Computed values

When an O atom (bonded to 2 In and 2 Zn; 2.68 Å from the defect) at interstitial H (charge -1; as H on metal; nearest metals Zn at 1.7 Å, In at 1.8 Å, Zn at 2.8 Å, In at 2.8 Å and Ga at 2.9 Å) in amorphous InGaZnO4 is calculated with LAK on r2SCAN geometries (remark: such values missed their lab check; a learned potential made the glass; usually not the lowest form at this charge), the electric quadrupole coupling constant C_Q of the O-17 nucleus is 3.26 MHz.